## a-InGaZnO (In:Ga:Zn = 3:2:1), O atom (bonded to 2 In and 1 Ga; 3.16 Å from the defect) at an O vacancy holding one H (charge +1; as H on metal; the missing O was bonded to 3 In and 1 Ga; nearest metals In at 2.1 Å, In at 2.3 Å, In at 2.3 Å, Ga at 2.4 Å and Ga at 3.7 Å)
LAK on r²SCAN geometries results
remark: such values missed their lab check; a learned potential made the glass
C_Q (e²qQ/h) of ¹⁷O: 4.63 MHz

## CH3CH2OH* → CH2CH2OH* + H*, Ru(0001), 3.1 Me-amd nm⁻² precoverage, 1.59 nm² cell, Me-amd: N,N'-dimethylacetamidinate
RPBE//rev-vdW-DF2 results
remark: it binds differently on the clean surface; the clean surface's cell may differ in width
coverage-induced shift of the transition-state energy from its clean-surface value, both relative to the gas phase: 1.76 eV

## monoclinic zirconium oxide (No. 14), pair made of Nb substituting for Zr and Cl substituting for O (Nb_Zr–Cl_O), charge +1, spin 1/2, on the O site with 3 Zr at a mean 2.09 Å, about C1 symmetry, nucleus: Zr with 7 O at 2.04 to 2.26 Å, 3.35 Å from the atom with the most spin
PBEsol on HSE06 geometries results
remark: not checked against measurements
quadrupole interaction constant eQV_zz/h for zirconium-91: -28.5 MHz

## perovskite-type BaTiO3 in which lanthanum replaces 3 of the barium atoms and aluminum replaces 3 of the titanium atoms in 8 formula units, single SQS realization, lattice and atoms fully relaxed at zero pressure, Cm, axes apc ≤ bpc ≤ cpc
r²SCAN+rVV10 results
remark: not checked against measurements
unit cell parameter a: 3.905 Å
unit-cell edge length b: 3.920 Å
lattice constant c: 3.920 Å
V/f.u.: 59.99 Å³
average bond angle at anions shared by neighboring octahedra: 175.8 °